First-principles data

## amorphous SiO2 with 4.1 OH per nm², reaction APTES → C9H22NO3Si* + H* (by N-H scission, opening one of the surface's Si-O bonds; APTES = (3-aminopropyl)triethoxysilane), 1.45 nm² cell
r2SCAN+rVV10 results
remark: this method missed its lab check on barriers; a lower path may exist; one patch of a glass that a learned potential made; the slab has a lower form
surface reaction barrier starting from the adsorbed state: 1.19 eV
apparent activation energy relative to the separated reactants: -0.57 eV

## (2×1)-reconstructed Si(100) carrying one H on every dimer atom, etch step (*Si)2(*SiH)SiCl + Cl2(g) → (*Si)2SiCl2 + *SiHCl (Cl2 breaking the Si-Si dimer bond), in-plane supercell area: 1.18 nm2
RPBE//r2SCAN+rVV10 results
remark: r2SCAN+rVV10 missed its lab check on barriers; a lower path may exist
E(TS) − E(adsorbed state): 0.52 eV
ETS relative to the separated reactants: 0.64 eV
activation barrier in the reverse direction: 2.90 eV
effective activation energy Ea,eff (largest uphill climb from any state to a later one): 0.64 eV